We ran PBE on ordered Hf0.5Zr0.5N in C2/m, monoclinic (+3% uniaxial strain parallel to [001]) and found that its volume is 12 Å³/atom.
When Na4CrFe3O8 in P-1, triclinic is calculated with PBE+U, the volume is 11 Å³/atom.